With LDA, we obtain for the point defect As_Se (next to 1 Cd and 3 Zn) in ordered Cd0.6Zn0.4S0.4Se0.6 (No. 8) (1 in 9) (remark: doubtful) a net spin moment of the cell of 0.000 μB and a largest spin moment on one atom of 0.000 μB.
Calculations on a vanadium atom occupying a Ti lattice site in macedonite (lead titanate) (25% V) with r²SCAN+rVV10 (remark: doubtful: it relaxed to a cell whose proportions differ from the given one's by over 8%) yield a net spin moment of the cell of 1 μB and a largest spin moment on one atom of 0.750 μB.
With MS1, we obtain for the point defect Bi_Sn in Ag2FeSnS4 (No. 42) (1 in 4) (remark: doubtful) a net spin moment of the cell of 0.337 μB and a largest spin moment on one atom of 3.296 μB.
With LDA, we obtain for the point defect Te_Br in NaHClBr (No. 8) (1 in 9) a net spin moment of the cell of 1 μB and a largest spin moment on one atom of 0.343 μB.
With HSE06, we obtain for the point defect N_O in K2LaO6I (No. 225) (4.17% N) a net spin moment of the cell of 1 μB and a largest spin moment on one atom of 0.571 μB.
Calculations on the neutral point defect V_Br (5-fold site) in KSnFBr2 (No. 11) (30-atom cell) with optB88-vdW yield a net spin moment of the cell of 1 μB and a largest spin moment on one atom of 0.523 μB.
Calculations on the point defect Fe_Tc in LiCa2TcH6 (No. 225) (1 in 4) with r²SCAN yield a net spin moment of the cell of 1 μB and a largest spin moment on one atom of 0.775 μB.
With mBEEF, we obtain for the point defect As_P in olivine cobalt(III) phosphate (25% As) (remark: not the ground state) a net spin moment of the cell of 16 μB and a largest spin moment on one atom of 3.059 μB.
With TASK, we obtain for the neutral point defect V_Te (site 7 of 7) in ScGeSb3Te7 (No. 156) (36-atom cell) (remark: doubtful) a net spin moment of the cell of 0.234 μB and a largest spin moment on one atom of 0.043 μB.
With r²SCAN+rVV10, we obtain for the point defect Ga_Cu (site 1 of 2) in pseudolyonsite (copper(II) orthovanadate) (1 in 6) (remark: not the ground state) a net spin moment of the cell of 4 μB and a largest spin moment on one atom of 0.622 μB.
With GGA-PBEsol, we obtain for the neutral point defect V_Sr in Ba6Sr2Pd (No. 225) (36-atom cell) (remark: doubtful) a net spin moment of the cell of 0.361 μB and a largest spin moment on one atom of 0.008 μB.
Calculations on Co substituting for Be in wurtzite BeO (P63mc) (1 in 36) with r²SCAN+rVV10 yield a net spin moment of the cell of 3 μB and a largest spin moment on one atom of 2.415 μB.
With GGA-PBEsol, we obtain for P substituting for S (site 1 of 3) in Mg2Zn2S3Se (Pm) (1 in 12) a net spin moment of the cell of 1 μB and a largest spin moment on one atom of 0.285 μB.
With LDA, we obtain for the point defect Ga_C in Cs2MgFeC6N6 (No. 225) (1 in 12) a net spin moment of the cell of 1 μB and a largest spin moment on one atom of 0.703 μB.
With LDA, we obtain for the point defect Bi_Te (6-fold site) in potassium tritelluride (K2Te3) (No. 62) (1 in 24) a net spin moment of the cell of 1 μB and a largest spin moment on one atom of 0.320 μB.
With r²SCAN, we obtain for the neutral point defect S_i in La3CrAlS7 (No. 173) (24-atom cell) a net spin moment of the cell of 8 μB and a largest spin moment on one atom of 3.447 μB.
Calculations on the point defect Sc_Se (site 2 of 2) in epsilon-indium monoselenide (1 in 16) with GAM (remark: doubtful: the moment doesn't fit the electron count, so bands are partly filled on this k-mesh) yield a net spin moment of the cell of 0.555 μB and a largest spin moment on one atom of 0.283 μB.
Calculations on As substituting for S (4-fold site) in CaBiS2Br (C2/m) (1 in 12) with optB88-vdW yield a net spin moment of the cell of 0.999 μB and a largest spin moment on one atom of 0.328 μB.
Calculations on the point defect Sc_Ta in ferroelectric lithium tantalate (1 in 14) with BLYP yield a net spin moment of the cell of 1.999 μB and a largest spin moment on one atom of 0.437 μB.
With GGA-PBEsol, we obtain for the neutral point defect V_Li (site 1 of 4) in Li4CuCl5 (No. 160) (40-atom cell) (remark: doubtful: the moment doesn't fit the electron count, so bands are partly filled on this k-mesh) a net spin moment of the cell of 0.556 μB and a largest spin moment on one atom of 0.113 μB.
Calculations on the neutral point defect As_i in SrSbAsO6 (No. 149) (27-atom cell) with r²SCAN+rVV10 yield a net spin moment of the cell of 1 μB and a largest spin moment on one atom of 0.144 μB.
With optB86b-vdW+U, we obtain for the point defect Cd_Ir in Ca4IrO6 (No. 167) (1 in 4) a net spin moment of the cell of 5.001 μB and a largest spin moment on one atom of 0.963 μB.
With r²SCAN, we obtain for the point defect C_N (site 5 of 6) in GaAl5N6 (No. 156) (16.7% C) (remark: doubtful) a net spin moment of the cell of 0.241 μB and a largest spin moment on one atom of 0.126 μB.
With GGA-PBEsol, we obtain for the point defect I_Se (3-fold site) in Na2TaVSe4 (No. 187) (1 in 16) (remark: doubtful) a net spin moment of the cell of 1 μB and a largest spin moment on one atom of 1.200 μB.